Calculated properties

MgHg3S4 (110) surface (P-43m), top layer half a layer of Hg2S2, then MgHgS2 / r2SCAN+rVV10 / displacement of surface sulfur atoms away from the middle of the slab 0.26 Å / displacement of surface mercury atoms away from the middle of the slab -0.71 Å
Ru4Si3 (100) surface (Pnma), top layer Ru (out of Ru3Si), then Ru (out of Ru3Si), Si, half a layer of Ru2Si2, Ru2Si (out of Ru3Si), Ru2Si (out of Ru3Si) and Si / DFT-r2SCAN / displacement of surface ruthenium atoms away from the middle of the slab -0.17 Å
ZrIrSi (100) surface (Pnma), top layer Zr, then Ir / DFT-r2SCAN / displacement of surface zirconium atoms away from the middle of the slab -0.22 Å
Heusler Rh2MnGe (100) surface, top layer half a layer of MnGe, then 2 Rh / DFT-r2SCAN / displacement of surface manganese atoms away from the middle of the slab -0.03 Å / displacement of surface germanium atoms away from the middle of the slab -0.27 Å
Ba6In2O (210) surface (Fm-3m), top layer half a layer of Ba2In2, then Ba / DFT-r2SCAN / displacement of surface barium atoms away from the middle of the slab -0.56 Å / displacement of surface indium atoms away from the middle of the slab -0.70 Å
Ag2SiO3 (silver metasilicate) (P212121), (011) surface, top layer Ag, then half a layer of Ag and O / DFT-r2SCAN / displacement of surface silver atoms away from the middle of the slab -0.55 Å
Rb2LiGaF6 (01-12) surface (R-3m), top layer Rb, then F / DFT-r2SCAN / displacement of surface rubidium atoms away from the middle of the slab -0.20 Å
Cu2MnAl Heusler alloy (Fm-3m), (110) surface, ending in Cu2MnAl over Cu2MnAl / DFT-r2SCAN / displacement of surface copper atoms away from the middle of the slab -0.06 Å / displacement of surface manganese atoms away from the middle of the slab 0.11 Å / displacement of surface aluminum atoms away from the middle of the slab -0.01 Å
Mg2Au3Al (010) surface (Cmmm), top layer Mg, then Au / DFT-r2SCAN / displacement of surface magnesium atoms away from the middle of the slab 0.00 Å
La3Ta2N5Se2 (110) surface (I4/mmm), top layer half a layer of N, then La3Ta2NSe2 / DFT-r2SCAN / displacement of surface nitrogen atoms away from the middle of the slab -0.52 Å
SnSbSe3 (10-1) surface (P21/m), top layer Se, then Sn / r2SCAN+rVV10 / displacement of surface selenium atoms away from the middle of the slab 0.01 Å
Sr2AgCuO4 (111) surface (P4/mmm), top layer O, then Sr2AgCuO2 / DFT-r2SCAN / displacement of surface oxygen atoms away from the middle of the slab -0.27 Å
YZr4N4 (310) surface (I4/m), top layer YZr4N4, then YZr4N4 / DFT-r2SCAN / displacement of surface zirconium atoms away from the middle of the slab -0.13 Å / displacement of surface nitrogen atoms away from the middle of the slab 0.02 Å / displacement of surface yttrium atoms away from the middle of the slab 0.14 Å
Hg2ZnO3 (100) surface (Cmc21), top layer Hg, then O / DFT-r2SCAN / displacement of surface mercury atoms away from the middle of the slab -0.20 Å
Bi3NbO7 (110) surface (P-1), top layer half a layer of Bi, then 2 O / DFT-r2SCAN / displacement of surface bismuth atoms away from the middle of the slab -0.24 Å
RbFeP2O7 (rubidium iron diphosphate) (P21/c), (010) surface, top layer half a layer of O, then O, O, O, FePO, P, Rb, O, O, O, O, Rb, P, FePO, O, O, O and 2 O / r2SCAN+U / displacement of surface oxygen atoms away from the middle of the slab 0.19 Å
BaCr2(P2O7)2 (010) surface (P-1), top layer half a layer of Ba, then O / r2SCAN+U / displacement of surface barium atoms away from the middle of the slab -0.26 Å
L10 TiRh (101) surface, top layer TiRh, then TiRh / DFT-r2SCAN / displacement of surface rhodium atoms away from the middle of the slab -0.20 Å / displacement of surface titanium atoms away from the middle of the slab 0.05 Å
Zr2Co3Ir (10-11) surface (R-3m), top layer half a layer of Co, then Zr / DFT-r2SCAN / displacement of surface cobalt atoms away from the middle of the slab -0.14 Å
Ti2BN (110) surface (Cmcm), top layer Ti, then N, Ti and B / DFT-r2SCAN / displacement of surface titanium atoms away from the middle of the slab -0.05 Å
YRu2RhB2 (001) surface (Cmmm), top layer half a layer of YB2, then Ru2Rh / DFT-r2SCAN / displacement of surface boron atoms away from the middle of the slab -0.29 Å / displacement of surface yttrium atoms away from the middle of the slab 0.03 Å
BaAuSb (P63/mmc), (10-10) surface, ending in half a plane of Ba over AuSb / r2SCAN+rVV10 / displacement of surface barium atoms away from the middle of the slab -0.23 Å
ε-Cu3Sn (110) surface (Cmcm), top layer half a layer of Cu, then Cu (out of CuSn), CuSn, 2 Cu, Sn (out of CuSn), half a layer of Cu and CuSn / DFT-r2SCAN / displacement of surface copper atoms away from the middle of the slab -0.34 Å
Y6Co2Zn (011) surface (Immm), top layer half a layer of Zn, then Y / DFT-r2SCAN / displacement of surface zinc atoms away from the middle of the slab -0.59 Å
BaCaFeF7 (111) surface (P2/c), top layer F, then 3 F / r2SCAN+U / displacement of surface fluorine atoms away from the middle of the slab -0.17 Å
perovskite LaTmO3 (010) surface, top layer half a layer of LaO, then O / DFT-r2SCAN / displacement of surface lanthanum atoms away from the middle of the slab -0.05 Å / displacement of surface oxygen atoms away from the middle of the slab -0.06 Å
La3Nb2N5Se2 (110) surface (I4/mmm), top layer half a layer of N, then La3Nb2NSe2 / DFT-r2SCAN / displacement of surface nitrogen atoms away from the middle of the slab -0.53 Å
GdBi2O4I (001) surface (P4/mmm), top layer half a layer of I, then Bi / DFT-r2SCAN / displacement of surface iodine atoms away from the middle of the slab -0.18 Å
Sr3Ga3Al (20-1) surface (C2/m), top layer Sr, then Sr and SrGa / DFT-r2SCAN / displacement of surface strontium atoms away from the middle of the slab 0.06 Å
L12 MnNi3 (110) surface (Pm-3m), top layer half a layer of Ni, then MnNi / DFT-r2SCAN / displacement of surface nickel atoms away from the middle of the slab -0.14 Å
Pd3Ga7 (100) surface (Im-3m), top layer half a layer of Ga, then PdGa4 / DFT-r2SCAN / displacement of surface gallium atoms away from the middle of the slab -0.26 Å
SrCa2V2O8 (0001) surface (R-3), top layer Ca, then 3 O / DFT-r2SCAN / displacement of surface calcium atoms away from the middle of the slab -0.23 Å